Calculated properties

- α-cristobalite SiO₂(101) surface with a single-silanol density of 4.9 nm⁻², reaction O-SiMe3* + NH3 → O-H* + SiMe3(NH2) (inhibitor's displacement; following O-H* + SiMe3(NMe2) → O-SiMe3* + HNMe2; the grafted Si is bonded to one O of the surface), surface supercell of 1.63 nm²: transition-state theory on HSE06-D3(BJ)//r2SCAN+rVV10 (remark: not checked against measurements; a higher saddle may lie on the way) log10 of the rate of crossing the barrier in s⁻¹ (from the gas at 1 Torr, per free site, 100 °C) -15.3, log10 of the rate of crossing the barrier in s⁻¹ (from the gas at 1 Torr, per free site, 200 °C) -11.8, log10 of the rate of crossing the barrier in s⁻¹ (from the gas at 1 Torr, per free site, 300 °C) -9.4, log10 of the rate of crossing the barrier in s⁻¹ (from the gas at 1 Torr, per free site, 400 °C) -7.8, log10 of the rate constant of crossing the barrier in s⁻¹ (from the adsorbed state, 100 °C) -13.2, log10 of the rate constant of crossing the barrier in s⁻¹ (from the adsorbed state, 200 °C) -7.9
- H/Si(110) surface, H-covered everywhere but the reaction site, reaction SiH4(g) → SiH3* + H* (dissociative adsorption) at two top atoms that surface each other across a trough (bare Si and bare Si), surface supercell of 1.25 nm²: transition-state theory on HSE06-D3(BJ)//r2SCAN+rVV10 (remark: r2SCAN+rVV10 missed its lab check on barriers; a barrierless path may exist) log10 of the rate of crossing the barrier in s⁻¹ (from the gas at 1 Torr, per free site, 400 °C) 4.7, log10 of the rate of crossing the barrier in s⁻¹ (from the gas at 1 Torr, per free site, 600 °C) 4.5, log10 of the rate of crossing the barrier in s⁻¹ (from the gas at 1 Torr, per free site, 800 °C) 4.5, log10 of the rate of crossing the barrier in s⁻¹ (from the gas at 1 Torr, per free site, 1000 °C) 4.5, log10 of the rate constant of crossing the barrier in s⁻¹ (from the adsorbed state, 400 °C) 11.0, log10 of the rate constant of crossing the barrier in s⁻¹ (from the adsorbed state, 600 °C) 11.1
- biaxially strained (−3.0%) clean Ge(001)-(2×1), reaction Si2H6(g) → Si2H5* + H* (dissociative adsorption) at the two atoms of one dimer (bare Ge and bare Ge), surface supercell of 2.41 nm²: transition-state theory on HSE06-D3(BJ)//r2SCAN+rVV10 (remark: r2SCAN+rVV10 missed its lab check on barriers) log10 of the rate of crossing the barrier in s⁻¹ (from the gas at 1 Torr, per free site, 300 °C) 2.5, log10 of the rate of crossing the barrier in s⁻¹ (from the gas at 1 Torr, per free site, 400 °C) 2.4, log10 of the rate of crossing the barrier in s⁻¹ (from the gas at 1 Torr, per free site, 500 °C) 2.3, log10 of the rate constant of crossing the barrier in s⁻¹ (from the adsorbed state, 300 °C) 7.3, log10 of the rate constant of crossing the barrier in s⁻¹ (from the adsorbed state, 400 °C) 8.1, log10 of the rate constant of crossing the barrier in s⁻¹ (from the adsorbed state, 500 °C) 8.7
- amorphous Si₃N₄ with 4.3 × 10¹⁴ F/cm² and 4.3 × 10¹⁴ NH/cm², etch step (*N)SiF3 + H(g) → *NH + SiF3(g) (H• breaking the last Si-N back bond, from the N side; once the site has reacted with 2 HF), at a site with one Si that starts bonded to F at 1.57, F at 1.58, F at 1.58 and N at 1.67 Å, whose 1.67 Å bond breaks, 1.16 nm² cell: transition-state theory on RPBE//r2SCAN+rVV10 (remark: r2SCAN+rVV10 missed its lab check on barriers; a lower path may exist; its edge-sharing tetrahedra may be unusually reactive; one patch of a glass that a learned potential made; one site of one small amorphous model; semilocal DFT tends to lower or remove radicals' barriers; the surface is metastable, as it has a lower form) log10 of the rate of crossing the barrier in s⁻¹ (from the gas at 1 Torr, per free site, 25 °C) -15.2, log10 of the rate of crossing the barrier in s⁻¹ (from the gas at 1 Torr, per free site, 250 °C) -6.5, log10 of the rate of crossing the barrier in s⁻¹ (from the gas at 1 Torr, per free site, 600 °C) -1.9